formula  space group  case  method  remark  result
M-phase (P21/c) HfO2 (111) film with 3 layers of metal ions and vacuum on both sides  -  H2O uptake: 4 per 49 Å² per face  PBEsol on r2SCAN+rVV10 geometries  the same calculation in r2SCAN+rVV10 missed its lab check  surface energy γ (mean of both faces, relative to the crystal and free H2O at 0 K) -0.24 J m⁻²; integral adsorption energy per H2O, starting from the uncovered film (negative for exothermic uptake) -1.232 eV
Ru(0001) (clean surface)  -  bis(ethylcyclopentadienyl)ruthenium adsorbed on a full inhibitor layer of acetylacetone (enol) (bound by Hacac → C5H7O2* + ½ H2; 2.5 per nm²), A = 1.57 nm², P = 10 Pa  transition-state theory on rev-vdW-DF2//r2SCAN+rVV10  not checked against measurements; with estimated vibrations  log10 θ_mol,eq (fractional, non-reactive) at 250 °C -7.1
Cu  Fm-3m  complex of an interstitial N atom and a substitutional P_Cu defect, 108-atom host supercell, defects separated by 1.67 Å, no host atom adjacent to both, 4 copper atoms next to the nitrogen  r2SCAN  -  P off-site displacement 0.56 Å
InGaZnO4 in the amorphous phase  -  O atom (bonded to 1 In, 1 Ga and 2 Zn at 1.95 to 2.10 Å), defect-free quenched configuration #1  HSE06 on r2SCAN geometries  such values missed their lab check; a learned potential made the glass  ¹⁷O quadrupole coupling C_Q (eQV_zz/h) -1.98 MHz
clean bixbyite In2O3(111) surface  -  surface In atom (bonded to 5 O; 0.9 Å below the surface's top heavy atom; one of 12 alike)  HSE06 ΔSCF on r2SCAN+rVV10 geometries  its calibration, in a metal, may not carry over  binding energy Eb of the indium 3d5/2 level with respect to the vacuum level on a scale anchored to one measured peak 449.60 eV
Mn–Hf pair (neutral atoms, isolated)  -  spin treatment: unrestricted, state: lowest found  scalar-relativistic LDA  unlike r2SCAN's  twice the total spin projection (2S_z) at 0.4 Å 1; twice the total spin projection (2S_z) at 2 Å 1
aqueous Ge-Si scission with HF2⁻ as the etching species (Ge(SiH3)(OH)2-SiH3 cluster for SiGe)  -  1 further explicit water, etchant at 1 mol/L, associative path  PBE0-D3(BJ)/SMD//B3LYP-D4  this method missed its lab check; the change with temperature is unreliable; rough, as its top isn't a saddle; with so few waters the separated reactants lie too high, so the etchant seems too reactive; ωB97M-V's barriers for Ge and SiGe are far above those from measured etch rates  log10 of the per-bond transition state theory rate in s⁻¹ at 80 °C in 1 M etchant -8.1
Hf0.5Zr0.5O2:Cd (3.12 cat%) in the monoclinic P21/c phase with compensating V_O on 1.56% of sites  -  stress-free, Zr16Hf15CdO63 SQS supercell, one configuration  r2SCAN  not checked against measurements  smallest pseudocubic lattice constant 5.144 Å; intermediate pseudocubic lattice parameter 5.204 Å; longest edge of the pseudocubic cell 5.323 Å
Si substituting for Mo at the (112)[1-10] symmetric tilt grain boundary in C11b MoSi2  -  substituting on the most open Mo site, one antisite atom per 0.82 nm²  r2SCAN  not checked against measurements; the antisite atom relaxes over 1 Å off that site  bulk-to-segregation-site energy difference for the solute, substitutional in bulk MoSi2 as reference (negative = exothermic segregation) -2.81 eV
an O vacancy near the interface of amorphous HfO2 on amorphous InGaZnO4  -  4.0 Å into the amorphous InGaZnO4 from interface 1, at a site bonded to 3 Ga, Fermi level at the VBM of amorphous InGaZnO4, against O2 molecules  HISS  one site in one model; not converged with the cell's size; not checked against measurements  ΔEf, charge state +1 1.31 eV; ΔEf, charge state 0 3.98 eV
Si(100)-(2×1), with one Cl on each dimer atom  -  O atom (in C2H4O; bonded to C, and to Si of the surface) of reacted MeCHO (inserted into a surface Si-Si bond), coverage 0.85 per nm²  r2SCAN ΔSCF on r2SCAN+rVV10 geometries  not checked against measurements; other products may be lower  core-level O 1s binding-energy shift (relative to O bonded to C in gaseous MeCHO) -1.28 eV; initial-state part of the O 1s shift (relative to O bonded to C in gaseous MeCHO) 1.52 eV; final-state (screening) part of the O 1s shift (relative to O bonded to C in gaseous MeCHO) -2.80 eV
a-InGaZnO (In:Ga:Zn = 2:1:1)  -  O atom (bonded to 2 Ga and 1 Zn; to 1 In, 2 Ga and 1 Zn without the defect; 2.75 Å from the defect) at an O vacancy holding one H (charge +1; as H on metal; the missing O was bonded to 2 Ga and 1 Zn; nearest metals Ga at 1.9 Å, Zn at 1.9 Å, Ga at 2.4 Å, Ga at 2.4 Å and Ga at 3.4 Å)  HSE06 on r2SCAN geometries  such values missed their lab check; a learned potential made the glass  ¹⁷O quadrupole coupling C_Q (eQV_zz/h) -3.47 MHz